First-principles data

Crystal & Case & Functional & Remark & E$_{th}$ (thermochemical, 0 K) [eV] \\
\hline
gas-phase dissociative electron attachment e⁻ + AuMe(CNMe) → AuMe⁻ + CNMe & CNMe: methyl isocyanide & B2GP-PLYP-D3(BJ)//ωB97X-D3(BJ) & not checked against measurements & 1.34 \\
gas-phase dissociative electron attachment e⁻ + ZnMe(OSiMe3) → Zn(OSiMe3) + CH3⁻ & - & B2GP-PLYP-D3(BJ)//ωB97X-D3(BJ) & not checked against measurements & 3.24 \\
gas-phase ion-pair formation e⁻ + CoCl2(NMe3) → CoCl(NMe3)⁺ + Cl⁻ + e⁻ & - & ωB97M-V//ωB97X-D3(BJ) & not checked against measurements & 7.20 \\
gas-phase dissociative electron attachment e⁻ + Ru(allyl)Cl(CO)3 → RuCl(CO)3 + allyl⁻ & - & B2GP-PLYP-D3(BJ)//ωB97X-D3(BJ) & not checked against measurements & 2.43 \\
gas-phase dissociative ionization e⁻ + InHEt → InEt⁺ + H + 2 e⁻ & - & PBE0-D3(BJ)//ωB97X-D3(BJ) & not checked against measurements & 8.26 \\
gas-phase dissociative electron attachment e⁻ + C2H3F → CHF=CH⁻ + H & parent molecule: fluoroethylene & B2GP-PLYP-D3(BJ)//ωB97X-D3(BJ) & not checked against measurements & 3.34 \\
the gas-phase dissociative ionization e⁻ + SiH2I2 → SiH2I⁺ + I + 2 e⁻ & - & CCSD(T)//ωB97X-D3(BJ) & not checked against measurements & 10.62 \\
the gas-phase ion-pair formation e⁻ + CF2Cl → CF2⁺ + Cl⁻ + e⁻ & - & ωB97M-V//ωB97X-D3(BJ) & not checked against measurements & 9.82 \\
gas-phase dissociative electron attachment e⁻ + MgCl(NMe2) → MgCl⁻ + NMe2 & - & PBE0-D3(BJ)//ωB97X-D3(BJ) & not checked against measurements & 1.11 \\
the gas-phase dissociative electron attachment e⁻ + CCl2BrI → CClBrI⁻ + Cl & - & ωB97M-V//ωB97X-D3(BJ) & not checked against measurements & 0.67 \\
electron-impact ion-pair formation from gas-phase YCl$_3$(OH$_2$) giving YCl$_2$(OH$_2$)⁺ and Cl⁻ & - & ωB97M-V//ωB97X-D3(BJ) & not checked against measurements & 7.69 \\
gas-phase dissociative electron attachment e⁻ + GaMe(SMe) → Ga(SMe)⁻ + CH3 & - & r2SCAN-D4//ωB97X-D3(BJ) & not checked against measurements & 0.75 \\